- an isolated pair of neutral Na and Ti atoms, lowest electronic state found, relative to the separate atoms: scalar-relativistic ωB97M-V (remark: not checked against measurements) interaction energy (0.9 Å apart) 86.41 eV, interaction energy (1 Å apart) 59.26 eV, interaction energy (1.1 Å apart) 39.75 eV, interaction energy (1.2 Å apart) 26.48 eV, interaction energy (1.3 Å apart) 17.54 eV, interaction energy (1.4 Å apart) 11.65 eV
- an isolated pair of neutral Ar and V atoms, lowest electronic state found, relative to the separate atoms: scalar-relativistic r²SCAN (remark: not checked against measurements; r2SCAN's free V atom has a configuration that isn't the lowest in CCSD(T)) interaction energy (2.4 Å apart) 0.205 eV, interaction energy (2.6 Å apart) 0.077 eV, interaction energy (2.8 Å apart) 0.027 eV